Crystal, Symmetry, expt., Theory, Result
monoclinic Er3CeS6, P21/m, -, r2SCAN shifted to the HSE06 gap, long-wavelength refractive index 2.39; electronic dielectric constant 5.73; refractive index at 589 nm 2.47; optical birefringence (λ → ∞) 0.035; double refraction for 589 nm light 0.089; threshold energy for direct absorption of 1 per micrometer 1.82 eV
TlInSiF6, P3m1, -, r2SCAN shifted to the HSE06 gap with spin–orbit coupling, long-wavelength refractive index 1.74; electronic dielectric constant 3.03; refractive index at 589 nm 1.78; optical birefringence (λ → ∞) 0.023; double refraction for 589 nm light 0.025; constringence 24
rhombohedral Na2SeI6, R-3, -, r2SCAN+rVV10 shifted to the HSE06 gap, long-wavelength refractive index 2.77; electronic dielectric constant 7.66; refractive index at 589 nm 3.59; optical birefringence (λ → ∞) 0.122; double refraction for 589 nm light 0.294; threshold energy for direct absorption of 1 per micrometer 2.40 eV
monoclinic Cu2F5, C2/c, -, r2SCAN shifted to the HSE06 gap, long-wavelength refractive index 2.80; electronic dielectric constant 7.83; optical birefringence (λ → ∞) 1.729; double refraction for 589 nm light 2.085; threshold energy for direct absorption of 1 per micrometer 1.16 eV; calculated energy difference ΔE (absorption onset minus band gap) 0.00 eV
triclinic C10H10Br2Cu2N2, P-1, -, r2SCAN+rVV10 shifted to the HSE06 gap, long-wavelength refractive index 2.02; electronic dielectric constant 4.09; refractive index at 589 nm 2.31; optical birefringence (λ → ∞) 0.432; double refraction for 589 nm light 0.879; threshold energy for direct absorption of 1 per micrometer 2.14 eV
tetragonal AlAgSiSe4, I-4, -, r2SCAN+rVV10 shifted to the HSE06 gap, long-wavelength refractive index 2.45; electronic dielectric constant 6.01; refractive index at 589 nm 2.59; optical birefringence (λ → ∞) 0.058; double refraction for 589 nm light 0.057; constringence 13
tetragonal Nb2Ac3N5S2, I4/mmm, -, r2SCAN shifted to the HSE06 gap, long-wavelength refractive index 3.23; electronic dielectric constant 10.4; refractive index at 589 nm 3.25; optical birefringence (λ → ∞) 0.558; double refraction for 589 nm light 0.136; threshold energy for direct absorption of 1 per micrometer 0.92 eV
monoclinic MnZn2K2S4, C2/m, -, r2SCAN shifted to the HSE06 gap, long-wavelength refractive index 2.13; electronic dielectric constant 4.55; refractive index at 589 nm 2.21; optical birefringence (λ → ∞) 0.075; double refraction for 589 nm light 0.091; threshold energy for direct absorption of 1 per micrometer 3.61 eV
monoclinic Pb2K2Te2Se, C2/m, -, r2SCAN+rVV10 shifted to the HSE06 gap, long-wavelength refractive index 2.80; electronic dielectric constant 7.82; refractive index at 589 nm 3.15; optical birefringence (λ → ∞) 0.596; double refraction for 589 nm light 0.851; threshold energy for direct absorption of 1 per micrometer 1.41 eV
monoclinic AlMnBaF7, C2/c, -, r2SCAN+U shifted to the HSE06 gap, long-wavelength refractive index 1.49; electronic dielectric constant 2.23; refractive index at 589 nm 1.50; optical birefringence (λ → ∞) 0.004; double refraction for 589 nm light 0.004; constringence 97
tetragonal YKC8O8, P4/mcc, -, r2SCAN shifted to the HSE06 gap, long-wavelength refractive index 1.86; electronic dielectric constant 3.48; refractive index at 589 nm 1.93; optical birefringence (λ → ∞) 0.228; double refraction for 589 nm light 0.259; constringence 19
hexagonal Ba5O14P3, P63/m, -, r2SCAN shifted to the HSE06 gap, long-wavelength refractive index 1.68; electronic dielectric constant 2.81; refractive index at 589 nm 1.69; optical birefringence (λ → ∞) 0.040; double refraction for 589 nm light 0.050; threshold energy for direct absorption of 1 per micrometer 2.97 eV
trigonal MnErCsBr6, P312, -, r2SCAN+U+rVV10 shifted to the HSE06 gap, long-wavelength refractive index 1.74; electronic dielectric constant 3.03; refractive index at 589 nm 1.77; optical birefringence (λ → ∞) 0.009; double refraction for 589 nm light 0.011; constringence 31
orthorhombic antimony selenide, Fdd2, "Sb2Se3 (Pnma): refractive index 5.132 (at 633 nm, crystalline state, ellipsometry); Sb2Se3 (Sb2S3 type, Pnma): electronic permittivity 15.1 (single crystal, along c, 300 K, infrared reflectivity)", r2SCAN+rVV10 shifted to the HSE06 gap, long-wavelength refractive index 4.83; electronic dielectric constant 23.4; refractive index at 589 nm 3.73; optical birefringence (λ → ∞) 2.165; double refraction for 589 nm light 1.467; threshold energy for direct absorption of 1 per micrometer 0.55 eV
triclinic C22H12N2O2S, P-1, -, r2SCAN+rVV10 shifted to the HSE06 gap, long-wavelength refractive index 2.16; electronic dielectric constant 4.65; refractive index at 589 nm 2.93; optical birefringence (λ → ∞) 0.777; double refraction for 589 nm light 1.834; threshold energy for direct absorption of 1 per micrometer 1.60 eV
tetragonal PbSr3Cl8, I4/mmm, -, r2SCAN shifted to the HSE06 gap with spin–orbit coupling, long-wavelength refractive index 1.81; electronic dielectric constant 3.29; refractive index at 589 nm 1.85; optical birefringence (λ → ∞) 0.001; double refraction for 589 nm light 0.001; constringence 29